r²SCAN predicts that a Rh_Si center in silicon (charge -1) (remark: rough, as its electronic state depends on the k-points; its structure depends on the supercell's size) has a minimum principal value of the onsite force-constant tensor Φ_ii of the rhodium atom of 13.4 eV/Å², an intermediate principal value of the onsite force-constant tensor Φ_ii of the rhodium atom of 14.1 eV/Å² and an on-site spring constant k_max of rhodium in the direction of greatest stiffness of 20.2 eV/Å².
r²SCAN gives the O atom (of those within 4 Å) whose 1s level changes most at an O vacancy holding one H (charge +1) in amorphous In-Zn oxide (In:Zn = 2:1) (remark: such values missed their lab check; a learned potential made the glass; some sites aren't minima in HSE06; some sites include a lasting rearrangement of the glass) a ⟨abs(C_Q)⟩ of ¹⁷O over 7 sites bonded to 4 In of 2.16 MHz.
r²SCAN+rVV10 gives the etch step (*O)2SiF2 + HF(g) + NH3(g) → (*O)SiF3 + *OH + NH3(g) (HF breaking the Si-O back bond, with NH3 as the proton's relay; once the site has reacted with 1 HF) on α-quartz SiO2(10-10) at 7.6 vicinal silanol groups/nm² (1.31 nm² cell) (remark: not checked against measurements; a better way to the gas may need less) a desorption energy E_des of the volatile product of 0.67 eV.
r²SCAN+rVV10 predicts that the etch step (*Ge)GeF3 + HCl(g) → *GeH + GeClF3(g) (HCl breaking the last Ge-Ge back bond; once the site has reacted with 2 F2) on (2×1) Ge(100) with one fluorine atom chemisorbed on each atom of the surface dimers (1.28 nm² cell) (remark: not checked against measurements; a better way to the gas may need less; may include the relief of strain in an etched pit; other bonds change too) has a desorption energy E_des of the volatile product of 0.69 eV.
G0W0@r²SCAN + r²SCAN relaxation energies predicts that Ce on Zr's site in HfZrO4 (P-1) (an ordered alloy) (remark: less sure for a partly filled d or f shell; the host's gap may be too narrow; not converged with the cell's size; not checked against measurements) has an acceptor ionization energy (0/−) of 3.65 eV.
r²SCAN+rVV10 gives the reaction H2O(g) → OH* + H* (dissociative adsorption; OH goes to the Ga atom and H to the As atom) at a threefold atom at the trench's edge and the dimer atom that it bears (bare Ga and bare As) on clean β2(2×4)-reconstructed GaAs(001) (2.55 nm² cell) a r(O-Ga), bond formed, in the product geometry of 1.80 Å and a r(H-As), bond formed, in the product geometry of 1.51 Å.
r²SCAN-D4//rev-vdW-DF2 predicts that solid In2(C5H9O2)2(C4H9)4 (C5H9O2 has SMILES [O-]CC1CCCO1, C4H9 has SMILES [CH2-]C(C)C) (molecular crystal, space group P-1, 1 formula unit per primitive cell, hypothetical packing copied from the Al analogue) (remark: the same calculation in rev-vdW-DF2 missed its lab check on differences between like compounds; melting and decomposition are ignored; this method overstates metal-organics' vapor pressures, on average over tenfold) has a base-10 logarithm of the vapor pressure in Pa at 25 °C of -5.1, a base-10 logarithm of the vapor pressure in Pa at 150 °C of 2.4, a base-10 logarithm of the vapor pressure in Pa at 200 °C of 4.3, a base-10 logarithm of the vapor pressure in Pa at 250 °C of 5.8 and a T_subl at p_sat = 1 Torr of 417 K.
HSE06 at r²SCAN's lattice predicts that the (Ti_Si–O_i) defect complex in 4H-silicon carbide (4H polytype, charge +1, Cs symmetry) has an O-C bond distance at the defect site of 1.361 Å.
HSE predicts that the (Zn_Al–Zn_Al) defect complex in corundum (alumina) (charge -1, spin 1/2, about C1 symmetry, nucleus: O with 3 Al at 1.82 to 1.95 Å and 1 Zn at 2.15 Å, 2.78 Å from the atom with the most spin) (remark: HSE06, which gave the structure, may spread the hole too far) has an isotropic ¹⁷O HFCC of -10.9 MHz, a ¹⁷O anisotropic HFCC A_aniso (A∥ = A_iso + 2A_aniso) of -13.4 MHz, a Voronoi atomic spin population ρ of 0.076 electrons, an integrated s spin density inside the atomic PAW sphere of 0.002 electrons and a l = 1 component of the spin population in the atom's PAW sphere of 0.068 electrons.
harmonic transition-state theory on RPBE//rev-vdW-DF2 predicts that SiH2Cl2* → SiH2Cl* + Cl* over Si-terminated CoSi2(111) in the presence of 0.7 iPr-DAD per nm² (1.49 nm² cell, iPr-dad: 1,4-diisopropyl-1,4-diazabutadiene) (remark: the reactant is unbound in this method, so this means little) has a log₁₀ of the forward rate constant k_f (s⁻¹) at 200 °C of 3.8, a log₁₀ of the forward rate constant k_f (s⁻¹) at 300 °C of 5.2 and a log₁₀ of the forward rate constant k_f (s⁻¹) at 400 °C of 6.2.
r²SCAN predicts that Zn-substituted Si (Fd-3m, dopant site fraction 3.12%, dopant density 1.5×10²¹ cm⁻³) (periodic array of neutral dopants, at the undoped r2SCAN lattice) (remark: the same calculation in HSE06 missed its lab check) has a relative change in the optical effective mass due to spin-orbit coupling for the undoped host at the same hole density in the rigid-band approximation of 1 %.
GGA-PBEsol predicts that Si- and Ce-codoped o-HfO2 (Pca2₁), Si at 3.12% and Ce at 3.12% of the cation sublattice (stress-free, one quasi-random Hf30SiCeO64 cell, uniform polarization reversal with the polar and spacer layers swapping roles) (remark: not checked against measurements) has an energy offset of the reversed-polarization state from the starting state, without dopant migration of 1.5 meV per formula unit and a P_sp (half the switching charge along c) of 48.3 μC/cm2.
HSE06 on r²SCAN geometries predicts that an In atom (bonded to 6 O; 3.18 Å from the defect) at an O vacancy (charge +2; the missing O was bonded to 3 In; nearest metals In at 2.3 Å, In at 2.5 Å, In at 2.8 Å, In at 3.2 Å and In at 3.2 Å) in amorphous ternary oxide containing indium and zinc in a mole ratio of 5 to 1 (remark: such values missed their lab check, which had only other elements; a learned potential made the glass) has a ¹¹⁵In C_Q of -175 MHz.
HSE gives the (N_O–Vac_O) defect complex in beta-gallium oxide (C2/m, No. 12) (on the O site with 4 Ga neighbours at a mean 2.01 Å and the O site with 4 Ga neighbours at a mean 2.01 Å, net spin 1 μB at charge +2 and 0 μB at charge +1, in a metastable form at charge +2) (remark: such values missed their lab check) an emission linewidth at 0 K for electron capture by the +2 charge state of 0.57 eV.
rev-vdW-DF2//r²SCAN+rVV10 gives the etch step (*N)2SiF2 + HF(g) + HF(g) → (*N)SiF3 + *NH + HF(g) (HF breaking the Si-N back bond, with a second HF as the proton's relay; once the site has reacted with 1 HF; the site also has a dative bond to *NH2) on β-Si3N4(0001) with a NH2 coverage of 6.0 nm⁻² and a NH coverage of 6.0 nm⁻² (1.50 nm² cell) (remark: not checked against measurements; other bonds change too) a minimum ΔE_rxn over the sites sampled (separated reactants → separated products) of -1.46 eV.
LAK on r²SCAN geometries predicts that InAlP2 (P-4m2) with Se on 1.56% of the P sites (3.4×10²⁰ cm⁻³) (ordered alloy, periodic array of neutral dopants, at the undoped r2SCAN lattice, no spin-orbit coupling) (remark: the same calculation in HSE06 missed its lab check) has a computed change in E_g on adding as many electrons to the undoped host in jellium of 0.001 eV.